According to LAK on r2SCAN geometries, a Ga atom (bonded to 4 O; 3.18 Å from the defect) at interstitial H (charge -1; as H on metal; nearest metals Ga at 1.5 Å, Ga at 2.5 Å, In at 2.5 Å, Ga at 3.0 Å and Ga at 3.2 Å) in amorphous In-Ga oxide (In:Ga = 1:5) (remark: such values missed their lab check; a learned potential made the glass; usually not the lowest form at this charge; includes a lasting rearrangement of the glass; the sign means little, as η is near 1) has a gallium-71 quadrupolar coupling C_Q of 13.1 MHz.
According to PBEsol + Boltzmann transport with a constant mean free path, C₂LuNi [#38] (r2SCAN structure, axes a < b < c) (remark: the same calculation in r2SCAN missed its lab check; the lattice has imaginary phonons at 295 K in one or more functionals; so anisotropic that a polycrystal's value can lie far from the mean) has a n_H(295 K) from the magnitude of the mean Hall coefficient of 1.01 ×10²² cm⁻³ and a Hall mobility per nanometre of carrier mean free path (T = 295 K) of 2.99 cm² V⁻¹ s⁻¹.
According to r2SCAN+rVV10 on rescaled rev-vdW-DF2 geometries, Mn in place of one Mo atom 4.4 Å below the Mo(110) surface (remark: the same calculation in rev-vdW-DF2 missed its lab check on pure metals) has a substitutional formation energy referenced to a free Mn atom and solid Mo of -3.06 eV.
At the r2SCAN meta-GGA level, La substituting for Ti in TiSi₂ (titanium disilicide) [#70] (remark: not checked against measurements) shows a defect formation energy of dissolved La, chemical potentials fixed by bulk La and bulk Ti of 4.58 eV.